First-principles data

Calculations on the reaction CH2CHCHCH* → CH2CHCCH* + H* on Rh(100) with rev-vdW-DF2 (remark: this method missed its lab check) yield an energy barrier for the surface reaction from the adsorbed initial state of 0.28 eV.
With RPBE//rev-vdW-DF2, we obtain for the (CH3)3CNH2* → CH3C(CH2)(CH3)NH2* + H* step on an Ru(0001) slab with 1.9 chd per nm² already adsorbed (1.59 nm² cell, chd: 1,3-cyclohexadiene) (remark: the reactant is unbound in this method, so this means little) an energy barrier for the surface reaction from the adsorbed initial state of 1.04 eV.
Calculations on the reaction CH3CH2I* → C2H5* + I* on Ir(111) precovered with 2.9 CH2CHCH2 per nm² (1.03 nm² cell) with optB88-vdW//rev-vdW-DF2 (remark: the same calculation in rev-vdW-DF2 missed its lab check on clean surfaces' barriers; the program warned about an electronic state; the layer rearranges into a higher form than its reference, and a lower one may exist) yield an energy barrier for the surface reaction from the adsorbed initial state of 0.61 eV, an activation energy of the reverse reaction from the separately adsorbed products of 1.75 eV and a ΔETS relative to the clean surface (gas-phase reference for both) of 0.71 eV.
Calculations on the decomposition of surface-bound Mo(CH2CHCH2)4 to surface-bound Mo(CH2CHCH2)3(CH2CHCH) and H on Mo(110) with 2.9 coadsorbed CH2CHCH2 per nm² (surface cell area 1.75 nm²) with optB88-vdW//rev-vdW-DF2 (remark: the same calculation in rev-vdW-DF2 missed its lab check on clean surfaces' barriers; the layer rearranges into a higher form than its reference, and a lower one may exist; the search may have missed a lower arrangement of the layer; a lower path may have been missed) yield an energy barrier for the surface reaction from the adsorbed initial state of 0.73 eV.